- Y3AlN in Pm-3m, In substituting for Al, 1 in 8: HSE06 substitution energy E$_{sub}$ -0.52 eV
- paramelaconite (Cu$_{4}$O$_{3}$), bromine incorporated on the oxygen sublattice (BrO) (site 1 of 2), substituted fraction x = 1/12: HSE06 (remark: doubtful: it includes the strain energy of another functional's geometry) substitution energy E$_{sub}$ 3.47 eV
- A15 Nb$_{3}$Au, yttrium incorporated on the niobium sublattice (YNb), substituted fraction x = 1/24: SOGGA11 (remark: doubtful: it includes the strain energy of another functional's geometry) substitution energy E$_{sub}$ 0.42 eV
- BeZnGe$_{2}$N$_{4}$ in I$\bar{4}$, gallium incorporated on the germanium sublattice (GaGe) (site 2 of 2), substituted fraction x = 1/10: HSE06 (remark: doubtful: it includes the strain energy of another functional's geometry) substitution energy E$_{sub}$ 1.86 eV